According to r2SCAN molecular dynamics, one impact of a neutral 25 eV Ar atom on Si(111), with one CH3 on each top Si atom (incident along the normal, on a line that passes 1.03 Å from H 2.3 Å above the top and 1.30 Å from H 2.3 Å above the top, slab at 0 K, depths below the host's highest atom, negative above it) (remark: one trajectory, not a mean) has a depth of the projectile (at 1.2 fs) of -5.07 Å, a depth of the projectile (at 7.1 fs) of -4.42 Å, a depth of the projectile (at 13.1 fs) of -3.77 Å, a depth of the projectile (at 19.4 fs) of -3.13 Å, a depth of the projectile (at 26.2 fs) of -2.50 Å and a depth of the projectile (at 33.6 fs) of -1.89 Å.
According to HSE, P substituting for In near the interface of Al₂O₃ with In-terminated InP(001) (8.6 Å into the InP from interface 2, the lower cation-terminated (001) face of InP against Al2O3, at a site bonded to 4 P) (remark: one site in one model) has a net spin moment (charge state 0) of 0.00 μB, a length of the P atom's shortest bond, to P (charge state 0) of 2.245 Å and an intrinsic atomic orbital (IAO) charge of the P atom (charge state 0) of 0.17 e.
According to HSE, H interstitial in amorphous In-Ga-Zn-O (In:Ga:Zn = 1:1:2) (mean over 6 sites with 1 Ga + 1 Zn around the site) (remark: a learned potential made the glass; probably too shallow; leaves out levels buried in the valence band) has a filled Kohn-Sham level of H relative to the conduction band minimum (charge -1) of -2.00 eV.
At the PBEsol on r2SCAN+rVV10 geometries level, a free-standing (101) slab of tetragonal (P42/nmc) HfO₂ with 5 cation layers (indexed on a 3.6 × 3.6 × 5.2 Å cell, with 2 × (O replaced by 2 F) on each face per 45 Å² cell) (remark: not checked against measurements; the bare film is only metastable; it may have no barrier to the lower form; only metastable) shows an energy change from the bare film (per O replaced by 2 F, taking up HF and giving off H2O, negative if favorable) of -2.018 eV.
According to HSE, the (Li(Al)–Li(Al)) defect complex in wurtzite AlN (space group P6₃mc) (charge -1, spin 1/2, about C1 symmetry, nucleus: N with 4 Al at 1.89 to 1.90 Å, 2.83 Å from the atom with the most spin) (remark: the ground state is unsure) has an isotropic ¹⁴N hyperfine coupling a of 5.48 MHz, an axial ¹⁴N hyperfine coupling b (A∥ = a + 2b) of 1.47 MHz, a quadrupole coupling eQVzz/h of ¹⁴N of 0.16 MHz, a field-gradient asymmetry η of 0.60, a net spin on the atom (in its Voronoi cell) of 0.026 electrons and a net s spin on the atom (in its PAW sphere) of 0.002 electrons.
At the r2SCAN+rVV10 level, the band of the O-H stretch of hydrogen-bonded OH bonded to Ga and In (one mode per cell) at the reacting site before the step O-MoO2Cl* + H2O → O-MoO2(OH)* + HCl (earlier: MoO2Cl2 binds at O-H and loses Cl as HCl) on amorphous InGaZnO₄ surface with 6.9 OH groups per nm² (1.2 nm² cell) (remark: one small patch, and a learned potential made the glass) shows a mean length of the stretching bonds of 0.983 Å, a Cartesian force constant between the bond's two atoms (along the bond) of 39.7 eV/Å² and a hydrogen-bond length from H to O of 1.75 Å.
At the r2SCAN+rVV10 level, the (0001) surface of Bi₂Te₃ (space group R3̄m) (tetradymite structure, 21.0 Å slab, relaxed in the 1×1 cell, cut between atomic planes 2.97 Å apart, with Te outermost on both sides, for the outermost Te atom) shows an outward displacement from the bulk site of 0.00 Å, a lateral displacement from the bulk site of 0.00 Å, a Bader charge of -0.45 e and a shortest Te-Bi distance of 3.06 Å.
According to ωB97M-V//ωB97X-D3(BJ), the gas-phase dissociation Pt(OH)(hfac)⁺ → Pt(hfac) + OH⁺ (hfac: hexafluoroacetylacetonato) (remark: not checked against measurements) has a dissociation energy at 0 K of 7.53 eV.
At the transition-state theory on RPBE with r2SCAN+rVV10's prefactor level, one Mg adatom at the triangular-microfaceted B step of the Ag(111) surface (remark: the same calculation in r2SCAN+rVV10 missed its lab check on barriers) shows a rate per path of descending the step by a hop (25 °C) of 1.3e+08 s⁻¹, a rate per path of descending the step by a hop (100 °C) of 9.8e+08 s⁻¹, a rate per path of descending the step by a hop (250 °C) of 9.5e+09 s⁻¹ and a rate per path of descending the step by a hop (400 °C) of 3.3e+10 s⁻¹.
At the ωB97M-V//r2SCAN+rVV10 level, the reaction O-AlMeCl* + O3 → O-AlCl(OOOMe)* (oxidant's insertion; following O-H* + AlMe2Cl → O-AlMeCl* + CH4; the grafted Al is bonded to one O and two OH of the surface) on hydroxylated alpha-Al₂O₃ (0001) surface with 15.3 bridging OH groups per square nanometre (1.37 nm² cell) (remark: not checked against measurements; a barrierless path may exist; a higher saddle may lie on the way; one determinant describes ozone poorly; the saddle covers only a later part of the step; the saddle covers only part of the step) shows a reverse barrier of 2.56 eV.
According to HSE06-D3(BJ) on r2SCAN+rVV10 geometries, a single C atom on a pristine freestanding 1H-MoS₂ monolayer (at its deepest site) (remark: a lower state that displaces an atom of the sheet isn't counted) has a theoretical gap between the filled and empty levels at Γ (in a periodic sheet of 81 atoms) of 2.27 eV.
According to HSE, Pᵢ in cubic GaP (net spin 1 μB at charge 0 and 0 μB at charge -1) (remark: such values missed their lab check) has an emission width at 0 K (hole capture at charge -1) of 0.13 eV.
At the r²SCAN level, Fᵢ in TiTaN₂ (space group I4₁/amd) (most stable site, F next to 1 Ti and 2 Ta and 4 N, host N displaced off the lattice sites) (remark: the real crystal is probably full of vacancies, unlike this ideal one) shows a vibrational energy ħω of F in the fixed host (lowest of three modes) of 49 meV, a vibrational energy ħω of F in the fixed host (middle of three modes) of 50 meV and a vibrational energy ħω of F in the fixed host (highest of three modes) of 59 meV.
According to LAK on r2SCAN geometries, an O atom (bonded to 4 Zn; 2.62 Å from the defect) at an O vacancy holding one H (charge -1; as H on metal; the missing O was bonded to 1 In and 2 Zn; nearest metals Zn at 1.6 Å, Zn at 1.8 Å, In at 1.8 Å, Zn at 2.8 Å and In at 2.9 Å) in amorphous In-Ga-Zn-O (In:Ga:Zn = 1:1:4) (remark: such values missed their lab check; a learned potential made the glass; metals trap two of the electrons, and in HSE06 such forms are almost never as stable as charge +1) has a quadrupole coupling C_Q of ¹⁷O of 1.32 MHz.
At the HSE06 on r2SCAN geometries level, an O atom (bonded to 3 In and 1 Zn at 1.91 to 2.22 Å) in amorphous In-Ga-Zn-O (In:Ga:Zn = 2:1:3) (defect-free, quenched sample 4) (remark: such values missed their lab check; a learned potential made the glass) shows a quadrupole coupling C_Q of ¹⁷O of 1.92 MHz.
At the r²SCAN level, an H atom (neighbours Zn at 1.61 Å (which has 4 O), Zn at 1.62 Å (3 O); nearest O at 2.58 and 2.71 Å) at interstitial H (charge -1; as H on metal; nearest metals Zn at 1.6 Å, Zn at 1.6 Å, Zn at 2.8 Å, Zn at 2.9 Å and Zn at 3.2 Å) in amorphous gallium-zinc oxide (1:5 Ga:Zn) (remark: such values missed their lab check, which had only other elements; a learned potential made the glass; usually not the lowest form at this charge; includes a lasting rearrangement of the glass) shows a quadrupole coupling C_Q of ²H of 0.095 MHz and a field-gradient asymmetry η of 0.19.